{"formula": "α-gallium(III) nitride", "case": "In on the Ga site paired with Mg on the Ga site, Cs-symmetric defect, net charge -1", "xc": "PBEsol at r²SCAN's lattice", "mean distance from Mg to 4 N neighbours (for the defect's Mg) [Å]": 2.034}